DFT results

Crystal	Symmetry	Case	Theory	Remark	Result
SrCaSi	F-43m	(110) surface, 10.4 Å film	GW (G0W0@r²SCAN)	-	theoretical E<sub>g</sub>^dir 1.314 eV
monoclinic SnSi<sub>5</sub>N<sub>8</sub>	Pm	indium-on-silicon substitution (site 5 of 5), on 1 of 10 sublattice sites	DFT (PBEsol)	doubtful: the moment doesn't fit the electron count, so bands are partly filled on this k-mesh	net spin magnetic moment per cell 0.617 Bohr magnetons; largest local magnetic moment (spin contribution) 0.159 Bohr magnetons